First-principles data

| Crystal | Case | Theory | Remark | Lowest eigenvalue of the in-plane strain tensor of the electrode matched to the film (tension positive) [%] | First principal strain ε_1 of the electrode lattice-matched to the film (tension positive) [%] |
|---|---|---|---|---|---|
| wurtzite Zn₀.₆₇Mg₀.₃₃O(0001) sandwiched between short-circuited N-terminated WN(0001) electrodes | 8 cation planes thick, ordered alloy with zigzag chains of the rarer cation, NiAs-type WN strained to fit the film, abrupt single-domain model | r²SCAN+rVV10 | not checked against measurements | -0.8 | -0.8 |
| parallel-plate capacitor of wurtzite-type Ga₀.₆₇Sc₀.₃₃N(0001) with both Cu(111) plates grounded | 8 cation planes thick, ordered alloy with zigzag chains of the rarer cation, fcc Cu strained to fit the film, abrupt single-domain model | r²SCAN+rVV10 | not checked against measurements | -1.8 | -1.8 |